First-principles data

amorphous multicomponent oxide with In, Ga and Zn cations in a mole ratio of 3:1:1, O atom (bonded to 2 In and 1 Zn; 2.73 Å from the defect) at interstitial H (charge -1; as H on metal; nearest metals In at 1.8 Å, In at 1.9 Å, In at 3.1 Å, In at 3.3 Å and Ga at 3.4 Å); r2SCAN (remark: such values missed their lab check; a learned potential made the glass; usually not the lowest form at this charge); ¹⁷O quadrupole coupling C_Q (eQV_zz/h) 5.39 MHz; ηQ 0.37
Ge dangling bond (backed by three Si) with N in place of the Ge near the interface of SiO2 on relaxed Si0.75Ge0.25(001), Si₀.₇₅Ge₀.₂₅ side of interface 2, d = 0.6 Å; HSE06 (remark: one site in one model); net spin moment of the cell at charge 0 0.00 μ_B; nearest-neighbor distance of the N atom, to Si, charge state 0 1.759 Å; IAO charge on the nitrogen atom (q = 0) -1.00 e
amorphous Ga-Zn oxide (Ga:Zn = 1:1), Zn atom (bonded to 4 O; 2.35 Å from the defect) at interstitial H (charge -1; as a hydroxyl; nearest metals Zn at 2.4 Å, Ga at 2.4 Å, Zn at 2.4 Å, Zn at 2.6 Å and Ga at 3.2 Å); r2SCAN (remark: not checked against measurements; a learned potential made the glass; metals trap two of the electrons; includes a lasting rearrangement of the glass; without the cell's charged background, about 0.2 eV higher per unit of positive charge; with the core hole its sign may differ); Zn 1s XPS binding energy shift (initial-state approximation) referenced to the mean of all Zn sites in the defect-free film 0.00 eV; initial-state contribution to the Zn 1s binding energy shift, referenced to the same atom with no defect present -0.11 eV
a-InGaO (In:Ga = 2:1), In atom (bonded to 6 O; 3.85 Å from the defect) at an O vacancy holding one H (charge +1; as H on metal; the missing O was bonded to 4 In; nearest metals In at 2.2 Å, In at 2.2 Å, In at 2.5 Å, In at 2.6 Å and Ga at 3.6 Å); r2SCAN (remark: such values missed their lab check, which had only other elements; a learned potential made the glass); nuclear quadrupole interaction constant C_Q(¹¹⁵In) -95 MHz; ηQ 0.76
hexagonal gallium mononitride, N–In defect pair (Nᵢ–In_Ga), μ_tot(q = +1) = 2 μB, μ_tot(q = 0) = 1 μB, q = 0 in a metastable atomic configuration; HISS (remark: the pair isn't bound at some charges; such values missed their lab check); relaxation energy in charge state +1, from the equilibrium geometry of charge state 0 1.14 eV; Huang–Rhys factor in charge state +1, starting from the geometry of charge state 0 36; effective vibrational energy ħΩ of the charge +1 state along the +1/0 configuration coordinate 29 meV; relaxation energy in charge state 0, from the equilibrium geometry of charge state +1 0.91 eV; Huang–Rhys factor in charge state 0, starting from the geometry of charge state +1 23; effective vibrational energy ħΩ of the charge 0 state along the +1/0 configuration coordinate 35 meV
the reaction SiClF* → SiCl* + F* on Si-terminated HfSi(210) (axes b < c < a); RPBE//rev-vdW-DF2 (remark: not checked against measurements); reaction energy relative to isolated adsorbed species, without coadsorbate interactions -0.21 eV
freestanding (001)-oriented film of θ-phase Al₂O₃ (C2/m, 6 cation layers thick), indexed to lattice parameters 11.8, 2.9 and 5.6 Å, clean slab with relaxed in-plane lattice vectors, areas of the bulk-truncated slab; one-shot HSE06 on r2SCAN+rVV10 orbitals and geometries (remark: not checked against measurements; the k-mesh can miss a band edge); E_vac − E_CBM(bulk) averaged over both faces 4.47 eV
ordered Hf₀.₅Zr₀.₅O₂ (Cmmm), Ta substitutional on Hf (Ta_Hf); HSE06 (remark: spin-orbit coupling matters here, and is left out; less sure for a partly filled d or f shell; a charge may not be stable; the carriers may be the host's own; the host's gap may be too narrow; this method missed its lab check); (0/3-) thermodynamic transition level below the conduction band edge 0.22 eV
AuAl₂ (gold dialuminide) (Fm3̄m), Cr substitutional on Au (Cr_Au), chemical-potential range limited by precipitation of the pure elements or by vacancies forming spontaneously, without other compounds as competing phases; optB86b-vdW on r2SCAN geometries (remark: not checked against measurements); heat of solution of bulk chromium at the Au-rich limit 3.01 eV; heat of solution of bulk chromium at the Al-rich limit 1.69 eV
baddeleyite (zirconium(IV) oxide), La–Cl defect pair (La_Zr–Cl_O), charge +1, spin 1/2, on the O site with 3 Zr at a mean 2.09 Å, about C1 symmetry, nucleus: Cl with 2 O at 2.35 to 2.68 Å, 3 Zr at 2.49 to 2.97 Å and 1 La at 2.84 Å, part of the defect, 2.35 Å from the atom with the most spin; PBEsol on HSE06 geometries (remark: this charge is never the stable one); spin-up minus spin-down electron count in the atom's Voronoi cell 0.178 electrons
gaseous BiCl2, name: bismuth dichloride; binary-encounter-Bethe (BEB) theory on G0W0 levels//ωB97X-D3(BJ) (remark: this method missed its lab check); total electron ionization (EI) cross-section maximum 12.1 Å²
H₂ on a suspended single layer of WS₂, intact molecule, surface coverage 0.72 nm^-2; ωB97M-V//r2SCAN+rVV10 (remark: not checked against measurements); Ead (negative values indicate attraction to the surface) -0.05 eV
interstitial hydrogen near the interface between amorphous Al₂O₃ and bixbyite In₂O₃(001), at a depth of 2.6 Å inside bixbyite In₂O₃ measured from interface 2, with 1 O bond(s) in the +1 charge state and 1 In bond(s) in the -1 charge state; HSE06 (remark: one site in one model; this method missed its lab check); isotropic hyperfine coupling constant A_iso of the 1H nucleus with the most spin density, charge state 0 1205.9 MHz
In cluster of 5 atoms on β-Si₃N₄(101̄0) carrying 4.5 NH₂/nm² and 4.5 NH/nm², most stable structure that is 3D or stands on the surface; r2SCAN+rVV10; r_min(In-In) within the cluster 2.80 Å; distance to the nearest surface N atom 2.34 Å; Q_Bader of the cluster 0.03 e; ms of the cluster (Hirshfeld, net) 1.0 μ_B; adhesion energy relative to the free cluster frozen in its supported geometry (positive = bound) 1.94 eV
H/Si(100)-(2×1) (1 H per dimer atom, then H → Br at 5.1 nm⁻²), recoil ejection of SiBr from the surface, 17.54 eV of recoil energy imparted along the outward normal to the entire SiBr moiety, attached via 3 Si–Si bonds with its Si lying 2.08 Å beneath the topmost atom, 1.18 nm² simulation cell, 0 K, single run; r2SCAN molecular dynamics; peak force opposing SiBr ejection 4.72 eV/Å; vertical displacement of SiBr at maximum force 1.20 Å; off-normal angle of the SiBr trajectory as it gets clear of the surface 5 deg; lateral kinetic energy of SiBr as it clears the surface 0.05 eV; kinetic energy of the SiBr group about its centre of mass as it comes free 0.13 eV; E_kin of the slab at the instant the ejected SiBr clears the surface 0.53 eV
wurtzite aluminium nitride, S–Mg defect pair (S_N–Mg_Al), charge +1, spin 1/2, about Cs symmetry, nucleus: S with 3 Al at 2.19 to 2.22 Å and 1 Mg at 2.35 Å, part of the defect, 3.16 Å from the atom with the most spin; PBEsol on HSE06 geometries (remark: the sign means little, as η is near 1); ³³S quadrupolar coupling constant CQ -3.81 MHz